Simulation summary

compound	symmetry	functional	energy of formation [eV/atom]
CaY2ThTe6	P-31m, trigonal	r²SCAN+rVV10	-1.60
ZnInGa2As3Te	Pc	r²SCAN+rVV10	-0.42